Computed values

Calculations on H abstraction from H2O* by Me-amd* yielding OH* and HMe-amd* on the (10-15) surface of ruthenium (HMe-amd: N,N'-dimethylacetamidine, Me-amd: N,N'-dimethylacetamidinate) with r2SCAN+rVV10//rev-vdW-DF2 (remark: not checked against measurements) yield a reaction energy relative to isolated adsorbed species, without coadsorbate interactions of -0.41 eV.